Crystal	Space group	System	Theory	Remark	Surface energy [J/m²]
tetragonal AgAl₆	I4/mmm	(101) facet, 8.6-Å-thick slab	EAM (force field)	-	1.1
trigonal K₂AlF₆	P-3m1	(11-20) facet, 11.2-Å-thick slab	HSE06	doubtful: it includes the strain energy of another functional's geometry	0.2